Simulation summary

bare Ru(0001) versus α-cristobalite SiO2(101) with 4.9 NH2 per nm², initial uptake of RuO4 with no inhibitor, precursor at 10 Pa by transition-state theory on rev-vdW-DF2//r2SCAN+rVV10 (no better than guessing on published processes) (remark: this method missed its lab check on sticking probabilities; first steps on ideal surfaces, not a film's selectivity; the limits are for a further step that takes 1 s or no time; the slab has a lower form; this approach missed its lab check on selectivity; uptake on Ru(0001) may be too high) -> lower limit of log10 of the uptake rate on Ru(0001) over that on aminated cristobalite (150 °C) 15.1, lower limit of log10 of the uptake rate on Ru(0001) over that on aminated cristobalite (250 °C) 12.9, lower limit of log10 of the uptake rate on Ru(0001) over that on aminated cristobalite (350 °C) 11.3, upper limit of log10 of the uptake rate on Ru(0001) over that on aminated cristobalite (150 °C) 23.2, upper limit of log10 of the uptake rate on Ru(0001) over that on aminated cristobalite (250 °C) 22.1, upper limit of log10 of the uptake rate on Ru(0001) over that on aminated cristobalite (350 °C) 21.2